DFT results

When BAs (#216) (compressed along the [110] axis, cell otherwise free to relax) is calculated with r2SCAN, the shortest B-As distance (among the unstrained crystal's neighbours, at the highest stress) is 1.96 Å and the longest B-As distance (among the unstrained crystal's neighbours, at the highest stress) is 2.04 Å.